Computed values

| crystal | symmetry | system | functional | remark | substitution energy [eV] |
|---|---|---|---|---|---|
| indium pyrosilicate (In2Si2O7) | Fd-3m | tellurium substitutional on indium (TeIn), 1 out of 8 | BEEF-vdW | doubtful: it includes the strain energy of another functional's geometry | 4.29 |
| Mo5B3 | Fmmm | S substituting for B (10-fold site), 1 in 12 | HSE06 hybrid DFT | - | 1.18 |
| TaCrB4 | P6/mmm | Cu substituting for Cr, 1 in 4 | MS-B86bl | doubtful: it includes the strain energy of another functional's geometry | 1.88 |
| YB6 | Pm-3m | Ta substituting for Y, 1 in 4 | MACE-MPA-0 (machine-learned potential) | - | 4.13 |
| zinc telluride (ZnTe) | - | carbon substitutional on zinc (CZn), 1 out of 16 | HSE06 hybrid DFT | - | 6.26 |
| Sc5SiS5 | C2/m | lutetium substitutional on scandium (LuSc) (site 1 of 3), 1 out of 20 | DFT (PBEsol) | - | 0.01 |
| stannite copper zinc tin selenide | - | zirconium substitutional on tin (ZrSn), 1 out of 5 | HSE06 hybrid DFT | - | -2.25 |
| Co3Cu2Al8 | Cmmm | iron substitutional on cobalt (FeCo) (8-fold site), 1 out of 6 | HSE06 hybrid DFT | - | 1.64 |
| Sc2Mn2O7 | Fd-3m | yttrium substitutional on scandium (YSc), 1 out of 8 | HSE06 hybrid DFT | doubtful: it includes the strain energy of another functional's geometry | -0.29 |
| Ga4TeSe3 | Pmn21 | germanium substitutional on gallium (GeGa) (site 3 of 4), 1 out of 16 | MACE-MPA-0+D3(BJ) (machine-learned potential) | - | 1.00 |
| V10Ge7 | P-31m | antimony substitutional on germanium (Sb_Ge) (12-fold site), 1 out of 14 | optB86b-vdW | doubtful: it includes the strain energy of another functional's geometry | 1.11 |
| GeSi7 | R-3m | As substituting for Ge, under +0.8% of biaxial strain in the (0001) plane ({111} on the underlying cubic axes), 1 in 4 | HSE06 hybrid DFT | doubtful: it includes the strain energy of another functional's geometry | -0.43 |